Simulation summary

a-InGaZnO4 (cooling rate 270 K/ps), Zn atom (bonded to 5 O; to 4 O without the defect; 2.40 Å from the defect) at interstitial H (charge -1; as a hydroxyl; nearest metals Zn at 2.4 Å, Zn at 2.5 Å, In at 2.7 Å, In at 2.8 Å and Ga at 3.2 Å) / r2SCAN (remark: such values missed their lab check; a learned potential made the glass; metals trap two of the electrons, and in HSE06 such forms are almost never as stable as charge +1) / quadrupole coupling C_Q of ⁶⁷Zn 19.1 MHz / field-gradient asymmetry η 0.30